Hf2TiRu3 in No. 123; DFT-r2SCAN; ε2 at 0.5 eV excluding the intraband (Drude) term: 19; ε2 at 0.75 eV excluding the intraband (Drude) term: 27; ε2 at 1 eV excluding the intraband (Drude) term: 23; ε2 at 1.25 eV excluding the intraband (Drude) term: 21; ε2 at 1.5 eV excluding the intraband (Drude) term: 20; ε2 at 2 eV excluding the intraband (Drude) term: 28
ordered Zr2Te2.5Se0.5 in No. 12; r²SCAN+rVV10; ε2 at 0.5 eV excluding the intraband (Drude) term: 8.3; ε2 at 0.75 eV excluding the intraband (Drude) term: 6.8; ε2 at 1 eV excluding the intraband (Drude) term: 14; ε2 at 1.25 eV excluding the intraband (Drude) term: 24; ε2 at 1.5 eV excluding the intraband (Drude) term: 27; ε2 at 2 eV excluding the intraband (Drude) term: 16
Mg4AuBi in P4/mmm; DFT-r2SCAN; ε2 at 3 eV excluding the intraband (Drude) term: 13; ε2 at 5 eV excluding the intraband (Drude) term: 4.2
HfPd12Al3 in P4/mmm; DFT-r2SCAN; ε2 at 0.5 eV excluding the intraband (Drude) term: 55; ε2 at 0.75 eV excluding the intraband (Drude) term: 39; ε2 at 1 eV excluding the intraband (Drude) term: 25; ε2 at 1.25 eV excluding the intraband (Drude) term: 22; ε2 at 1.5 eV excluding the intraband (Drude) term: 22; ε2 at 2 eV excluding the intraband (Drude) term: 35
CaNi2As2 in No. 139; DFT-r2SCAN; ε2 at 3 eV excluding the intraband (Drude) term: 7.1; ε2 at 5 eV excluding the intraband (Drude) term: 6.9
Au2SbSe in No. 166; DFT-r2SCAN; ε2 at 0.5 eV excluding the intraband (Drude) term: 75; ε2 at 0.75 eV excluding the intraband (Drude) term: 56; ε2 at 1 eV excluding the intraband (Drude) term: 58; ε2 at 1.25 eV excluding the intraband (Drude) term: 36; ε2 at 1.5 eV excluding the intraband (Drude) term: 24; ε2 at 2 eV excluding the intraband (Drude) term: 20
ordered LaSb0.5As0.25P0.25 in No. 10; r²SCAN+rVV10; ε2 at 3 eV excluding the intraband (Drude) term: 10; ε2 at 5 eV excluding the intraband (Drude) term: 7.9
Laves phase U2Fe3Ge; DFT-r2SCAN; ε2 at 0.5 eV excluding the intraband (Drude) term: 69; ε2 at 0.75 eV excluding the intraband (Drude) term: 51; ε2 at 1 eV excluding the intraband (Drude) term: 48; ε2 at 1.25 eV excluding the intraband (Drude) term: 51; ε2 at 1.5 eV excluding the intraband (Drude) term: 42; ε2 at 2 eV excluding the intraband (Drude) term: 28